DFT results

We ran DFT (r2SCAN) on D022 NbPd3 (I4/mmm) (+1.5% biaxial strain in the (110) plane) and found that its density of states within about 0.2 eV of the Fermi energy is 0.463 states/eV per atom, its mean carrier speed at the Fermi energy is 4.675 10⁵ m/s, its E_strain is 7.949 meV per atom and its direction-averaged in-plane stress σ_ip (positive for tension) is 5.557 GPa.
We ran optB88-vdW on tetragonal ordered PbPtS₀.₅Se₁.₅ (P4mm) and found that its density of states within about 0.2 eV of the Fermi energy is 0.431 states/eV per atom.
When HfAu4 (I4/mmm) is calculated with AM05, the density of states within about 0.2 eV of the Fermi energy is 0.441 states/eV per atom.
When rhombohedral Ca₂TaHfO₆ (R3) is calculated with MS-PBEl, the density of states within about 0.2 eV of the Fermi energy is 0.298 states/eV per atom.
We ran WC on cubic PdAu (Pm-3m) and found that its density of states within about 0.2 eV of the Fermi energy is 0.743 states/eV per atom and its mean carrier speed at the Fermi energy is 4.343 10⁵ m/s.
We ran DFT (r2SCAN) on trigonal Ti₃Ru₂Cu (P-3m1) and found that its density of states within about 0.2 eV of the Fermi energy is 0.541 states/eV per atom.
We ran DFT (r2SCAN) on trigonal LiHf₂Cl₆ (P-31m) and found that its density of states within about 0.2 eV of the Fermi energy is 0.795 states/eV per atom.
We ran DFT (PBEsol) on VFe2Ni3 (P4/mmm) (+2.4% biaxial strain in the (001) plane) and found that its density of states within about 0.2 eV of the Fermi energy is 0.832 states/eV per atom, its spin polarisation in the vicinity of the Fermi level is -20.38 %, its max. atomic spin moment m_s is 2.558 Bohr magnetons and its direction-averaged in-plane stress σ_ip (positive for tension) is 6.405 GPa.
When monoclinic Sr₂HfIrO₆ (C2/m) (at 10 GPa) is calculated with vdW-DF-cx, the density of states within about 0.2 eV of the Fermi energy is 0.530 states/eV per atom, the spin polarisation in the vicinity of the Fermi level is -14.43 % and the max. atomic spin moment m_s is 0.247 Bohr magnetons.
When face-centered cubic tantalum is calculated with AM05, the density of states within about 0.2 eV of the Fermi energy is 1.208 states/eV per atom and the mean carrier speed at the Fermi energy is 5.711 10⁵ m/s.
We ran DFT (LDA) on trigonal V₃Mo₂Cr₄ (P-3m1) and found that its density of states within about 0.2 eV of the Fermi energy is 0.577 states/eV per atom.
When monoclinic NbSn₂Se₆ (C2/m) (at 1 GPa) is calculated with rVV10, the density of states within about 0.2 eV of the Fermi energy is 0.252 states/eV per atom.